PBEsol on HSE06 geometries run on hafnon (HfSiO4), Si antisite on the Hf site complexed with an interstitial H atom, charge 0, spin 1/2, about C1 symmetry, nucleus: O with 1 H at 0.98 Å, 1 Si at 1.64 Å and 1 Hf at 2.28 Å, 2.87 Å from the atom with the most spin (remark: this charge is never the stable one) finished: isotropic ¹⁷O hyperfine coupling a = -38.2 MHz, axial ¹⁷O hyperfine coupling b (A∥ = a + 2b) = -4.65 MHz, quadrupole coupling eQVzz/h of ¹⁷O = -5.89 MHz, net spin on the atom (in its Voronoi cell) = 0.026 electrons
hybrid DFT (HSE06) run on ordered Hf0.5Zr0.5O2 (space group Pc, no. 7), Ga-for-Hf substitution complexed with a Sc-for-Hf substitution, polar orthorhombic phase, Hf and Zr in alternate (001) planes, charge -1, spin 1/2, about C1 symmetry, nucleus: O with 1 Sc at 2.05 Å, 1 Zr at 2.11 Å and 1 Hf at 2.17 Å, 2.69 Å from the atom with the most spin (remark: this charge is never the stable one) finished: isotropic ¹⁷O hyperfine coupling a = -12.8 MHz, axial ¹⁷O hyperfine coupling b (A∥ = a + 2b) = -10.6 MHz, quadrupole coupling eQVzz/h of ¹⁷O = 1.60 MHz, field-gradient asymmetry η = 0.61, net spin on the atom (in its Voronoi cell) = 0.060 electrons, net s spin on the atom (in its PAW sphere) = 0.002 electrons
DD-PBE0 on HSE06 geometries run on α-quartz GeO2 (space group P3121), Mg on Ge's site, charge +2, spin 2, about C1 symmetry, nucleus: O with 2 Ge at 1.72 to 1.75 Å, 4.94 Å from the atom with the most spin (remark: a lower, rearranged state exists; the ground state is unsure) finished: isotropic ¹⁷O hyperfine coupling a = 0.29 MHz, axial ¹⁷O hyperfine coupling b (A∥ = a + 2b) = -2.14 MHz, quadrupole coupling eQVzz/h of ¹⁷O = -8.17 MHz, net spin on the atom (in its Voronoi cell) = 0.042 electrons
PBEsol on HSE06 geometries run on ZrSiO4 (space group I41/amd, no. 141), interstitial H atom, charge 0, spin 1/2, about C1 symmetry, nucleus: O with 1 Si at 1.61 Å and 2 Zr at 2.21 to 2.22 Å, 2.22 Å from the atom with the most spin (remark: this charge is never the stable one) finished: isotropic ¹⁷O hyperfine coupling a = 5.62 MHz, axial ¹⁷O hyperfine coupling b (A∥ = a + 2b) = -0.56 MHz, net spin on the atom (in its Voronoi cell) = 0.023 electrons